When the aqueous equilibrium [Ga(H2PO4)(H2O)5]²⁺ + H2PO4⁻ ⇌ [Ga(H2PO4)2(H2O)4]⁺ + H2O (ligand, in any protonation state: phosphate) is calculated with ωB97M-V/C-PCM//B3LYP-D4 with no outer waters (remark: the same calculation in ωB97M-V/SMD missed its lab check), the log10 K_assoc at T = 25 °C is 17.0. We ran ωB97X-D3(BJ) on the transition state of the gas-phase reaction Hf(CH3O)3Cp + SiF(OH)(OSiH3)2 → Hf(OSiF(OSiH3)2)(CH3O)2Cp + CH3OH (singlet path; second reactant: a molecular model of a silanol beside a fluoride; surface modeled: silica) and found that its distance between the Hf and O atoms of the bond being broken is 2.13 Å, its Mayer bond order of the breaking Hf–O bond is 0.65, its distance between the H and O atoms of the bond being broken is 1.14 Å, its Mayer bond order of the breaking H–O bond is 0.52, its forming Hf–O bond length is 2.26 Å and its Mayer bond order (MBO) of the Hf–O bond being formed is 0.47. We ran r2SCAN-D4//ωB97X-D3(BJ) on the gas-phase dissociative ionization e⁻ + SiMe3(OPh) → SiMe2(OPh)⁺ + CH3 + 2 e⁻ (remark: not checked against measurements) and found that its thermochemical onset at 0 K is 9.81 eV. When Mo substituting for Si at the coincidence interface of tetragonal MoSi2(110) with TiN(001) (6:12 surface-cell coincidence at 1.7° rotation, TiN strained by 2.7% and -3.8%, one antisite atom per 1.06 nm²) is calculated with DFT (PBEsol) (remark: not checked against measurements; an idealized interface, with no sites tried inside the TiN), the solute segregation energy to the energetically preferred site from a substitutional site in bulk MoSi2 (negative if bound) is -4.15 eV. When the reaction CNH2* → NH2* + C* on Rh(111) is calculated with harmonic transition-state theory on RPBE//rev-vdW-DF2, the log10 k_fwd (s⁻¹) at 200 °C is -7.4, the log10 k_fwd (s⁻¹) at 300 °C is -3.9, the log10 k_fwd (s⁻¹) at 400 °C is -1.5 and the log10 of the reverse rate constant in s⁻¹ at 300 °C, per site at unit coverages is 1.9. When the reaction O-H* + Ru(EtCp)(NC4H4) → O-Ru(EtCp)* + pyrrole (Ru(EtCp)(NC4H4) = (ethylcyclopentadienyl)(pyrrolyl)ruthenium) on hydroxylated ZrO2(-111) in the monoclinic phase, with 4.5 bridging OH/nm² (1.33 nm² supercell) is calculated with ωB97M-V//r2SCAN+rVV10 (remark: not checked against measurements), the reaction energy from the separated reactants to the adsorbed products is -0.86 eV, the net reaction energy with reactants and products at infinite separation is 0.29 eV, the net reaction energy with reactants and products at infinite separation and the surface annealed is 0.22 eV and the energy required to desorb the gaseous product is 1.15 eV. When gaseous AgO (name: silver monoxide) is calculated with binary-encounter-Bethe (BEB) theory on Hartree-Fock orbitals with an ωB97M-V threshold (remark: not checked against measurements; Hartree-Fock's electronic state may differ from DFT's), the maximum total EI cross section is 6.59 Å² and the position of the maximum in the electron ionisation cross-section is 93 eV. We ran DFT (r2SCAN) on a Ga atom (bonded to 4 O; 3.80 Å from the defect) at an O vacancy (charge +2; the missing O was bonded to 1 Ga and 3 Zn; nearest metals Zn at 2.0 Å, Zn at 2.5 Å, Zn at 2.7 Å, Ga at 2.8 Å and Ga at 3.1 Å) in amorphous indium gallium zinc oxide with an atomic ratio of In:Ga:Zn = 1:3:6 (remark: not checked against measurements; a learned potential made the glass; includes a lasting rearrangement of the glass; without the cell's charged background, about 0.2 eV higher per unit of positive charge; with the core hole its sign may differ) and found that its Ga 1s XPS binding energy shift (initial-state approximation) referenced to the mean of all Ga sites in the defect-free film is -0.12 eV and its initial-state Ga 1s core-level binding energy shift relative to the same atom in the defect-free structure is -0.19 eV.